Simulation summary

Within HSE06 hybrid DFT, Zr4Ag4Al3Ga in Imm2, orthorhombic is found to have a ΔHf of -0.33 eV/atom.
Within GFN1-xTB (tight binding), In5As4Sb in R3m (remark: without LO-TO splitting) is found to have a highest optical phonon frequency at Γ of 233 cm^-1.
Ag2SrO2 in C2/c was studied in DFT (PBEsol) (remark: doubtful), where its lattice constant a equals 8.006 Å, its b-axis length equals 7.998 Å, its unit-cell edge length c equals 6.473 Å and its average nearest-neighbor distance around Sr (CN = 4) equals 2.501 Å.
PtGaAgZn in P4mm was studied in WC (remark: doubtful), where its average Fermi velocity equals 8.860 10⁵ m/s.
Within PET-OMAD-S (machine-learned potential), Sn6PbSi3 in R3m, rhombohedral is found to have a GH of 17.03 GPa, an isotropic Young's modulus in the Voigt–Reuss–Hill (VRH) scheme of 45.39 GPa, a C11 of 68.18 GPa, a C12 of 31.96 GPa, a C13 of 30.77 GPa and a C33 of 85.08 GPa.
Within LDA (VWN), Cu3InAl2 in P4/mmm is found to have a density of states within about 0.2 eV of the Fermi energy of 0.294 states/eV per atom.
Cd3ZnO4 in P-43m (-1% biaxial strain in the (110) plane) was studied in MACE-MPA-0+D3(BJ) (machine-learned potential) (remark: without LO-TO splitting), where its highest optical phonon frequency at Γ equals 496 cm^-1.
Within DFT-LDA, CSi2 in C2/m, monoclinic is found to have a calculated electronic band gap of 0.00 eV.
Cu3Ge in I4/mmm was studied in PET-OMat-S (machine-learned potential), where its volume per atom equals 12.8 Å^3/atom.
BaCuSi2 in R-3m, rhombohedral was studied in r2SCAN meta-GGA, where its volume per atom equals 21.5 Å^3/atom.
Within DFT (PBEsol), V2WSi6 in C222, orthorhombic is found to have a volume per atom of 12.8 Å^3/atom.
Within PET-MAD-S 1.6 (machine-learned potential), SrLaPSe in R3m is found to have a GH of 33.98 GPa, an isotropic Young's modulus in the Voigt–Reuss–Hill (VRH) scheme of 83.64 GPa, a C11 of 98.51 GPa, a C12 of 26.74 GPa, a C13 of 33.05 GPa and a C33 of 83.48 GPa.